{"formula": "tetragonal Bi2OS2", "sg": "P4/nmm", "case": "C substitutional on S (CS) (4-fold site), 25% C", "xc": "DFT-LDA", "remark": "doubtful: the moment doesn't fit the electron count, so bands are partly filled on this k-mesh", "net spin moment of the cell [μB]": 1.278, "largest spin moment on one atom [μB]": 0.630}
{"formula": "KMnCl3", "sg": "I4/mcm", "case": "neutral Mn vacancy, 30-atom cell", "xc": "DFT (PBEsol)", "net spin moment of the cell [μB]": 3, "largest spin moment on one atom [μB]": 4.243}
{"formula": "monoclinic Cd2SnBr6", "sg": "C2/m", "case": "In substitutional on Cd (InCd), 1 in 8", "xc": "r2SCAN+D3(BJ)", "net spin moment of the cell [μB]": 1, "largest spin moment on one atom [μB]": 0.390}
{"formula": "triclinic CoSeBr", "sg": "P-1", "case": "P substitutional on Se (PSe), 1 in 12", "xc": "rVV10", "net spin moment of the cell [μB]": 1, "largest spin moment on one atom [μB]": 0.320}
{"formula": "monoclinic BaGeAs2O8", "sg": "C2/m", "case": "neutral Ge-on-As antisite (GeAs), 36-atom cell", "xc": "r2SCAN+D3(BJ)", "net spin moment of the cell [μB]": 1, "largest spin moment on one atom [μB]": 0.690}
{"formula": "Sr3WO6", "sg": "R-3", "case": "Ta substituting for W (site 1 of 2), 1 in 4", "xc": "mBJ", "net spin moment of the cell [μB]": 1, "largest spin moment on one atom [μB]": 0.155}
{"formula": "CsCl-type cobalt monosilicide", "case": "In substitutional on Co (InCo), 6.25% In", "xc": "DFT (PBEsol)", "remark": "doubtful", "net spin moment of the cell [μB]": 4.438}
{"formula": "cubic potassium tantalum oxide", "case": "Al substitutional on Ta (AlTa), 1 in 8", "xc": "GAM", "net spin moment of the cell [μB]": 2, "largest spin moment on one atom [μB]": 0.203}
{"formula": "NaIBr2", "sg": "P63/mmc", "case": "Te substituting for Br, 1 in 16", "xc": "r2SCAN meta-GGA", "net spin moment of the cell [μB]": 1, "largest spin moment on one atom [μB]": 0.329}
{"formula": "rhombohedral InGa3Al3As7", "sg": "R3m", "case": "neutral Al-on-As antisite (AlAs) (site 3 of 7), 42-atom cell", "xc": "AM05", "remark": "doubtful: the moment doesn't fit the electron count, so bands are partly filled on this k-mesh", "net spin moment of the cell [μB]": 1, "largest spin moment on one atom [μB]": 0.067}
{"formula": "akimotoite (magnesium metasilicate)", "sg": "R-3", "case": "Zr substitutional on Mg (ZrMg), 1 in 8", "xc": "r2SCAN meta-GGA", "net spin moment of the cell [μB]": 2}
{"formula": "tetragonal perovskite strontium hafnate", "case": "Na substitutional on Hf (NaHf), 12.5% Na", "xc": "GAM", "net spin moment of the cell [μB]": 3, "largest spin moment on one atom [μB]": 0.317}